Crystal, Method, Remark, "E_ads (vs. isolated atom, negative = bound) [eV]"
isolated Mo adatom on a pseudomorphic Rh monolayer on Cu(111), RPBE, the same calculation in r2SCAN+rVV10 missed its lab check on metal adatoms; the added element's arrangement is assumed, -4.192
"Ir/Ru(0001) (single adatom, 3% biaxial compression)", RPBE, the same calculation in r2SCAN+rVV10 missed its lab check on metal adatoms, -5.183